Simulation summary

Q: What does r2SCAN give for the (110) Ir₃ZnGa₂ surface (P4/mmm) (8.5 Å film)?
A: The WF is 5.09 eV.

Q: What does r2SCAN give for the (001) surface of LaRh4Ge2 (P42/mnm) (9.7 Å film)?
A: The WF is 4.07 eV.

Q: What does r2SCAN+SOC give for the (110) surface of HfZrAuAg (P4mm) (4.9 Å film)?
A: The WF is 4.15 eV.

Q: What does vdW-DF-cx give for the (101) KRh₂P₂ surface (I4/mmm) (7.4 Å film)?
A: The WF is 4.31 eV.

Task: estimate the HSE06 result for the (110) Sc₂FePt surface (P4/mmm) (9.0 Å film).
Answer: WF 3.57 eV

Q: What does r2SCAN+SOC give for the (110) LiNbIrAl surface (F4̄3m) (8.6 Å film)?
A: The WF is 3.63 eV.

Q: What does mBEEF give for a two-dimensional crystal of V₂MoS₆ (C2/m) (2 layers)?
A: The WF is 6.00 eV.

Q: What does r2SCAN give for the (112̄0) Hf₃C₂ surface (R3̄m) (6.5 Å film)?
A: The WF is 3.24 eV.

Task: estimate the r2SCAN+rVV10 result for neutral Ni_Se in a sheet of Ni₅SiSe₂ (32-atom cell) (remark: doubtful).
Answer: WF 4.40 eV

Task: estimate the r2SCAN result for the (100) Zr₄NiS₈ surface (C2/m) (8.4 Å film).
Answer: WF 4.01 eV

Q: What does MS0 give for the (0001) Ru₃Co surface (P6₃/mmc) (8.3 Å film)?
A: The WF is 5.12 eV.

Q: What does PBEsol give for a slab cut parallel to the (100) plane of MgLa₂P₂ (about 12 Å thick (on the ordered crystal's own axes), with Sm for the outermost La)?
A: The WF is 2.99 eV.

Task: estimate the PBEsol result for a slab cut parallel to the (110) plane of YAu₂In (about 7 Å thick, with Cu for the outermost Au).
Answer: WF 3.74 eV

Q: What does HSE06 give for the (100) surface of MoIr2 (Pnma) (4.8 Å film)?
A: The WF is 5.00 eV.

Q: What does PBEsol give for the (101) Rh₂AgSn₂ surface (P4/mbm) (11.4 Å film)?
A: The WF is 4.48 eV.

Q: What does r2SCAN+rVV10 give for the (100) VW₈ surface (I4/mmm) (18.8 Å film)?
A: The WF is 4.31 eV.